crystal, symmetry, system, functional, "shortest Na–As separation, defect charge 0 [Å]", "off-center distance of the Na dopant, charge state 0 [Å]", "shortest Na–As separation, defect charge -1 [Å]", "off-center distance of the Na dopant, charge state -1 [Å]", "shortest Na–As separation, defect charge -2 [Å]", "off-center distance of the Na dopant, charge state -2 [Å]"
In3AlAs4, P-43m, "Na on In's site, an ordered alloy", r2SCAN+rVV10, 2.75, 0.36, 2.71, 0.34, 2.66, 0.04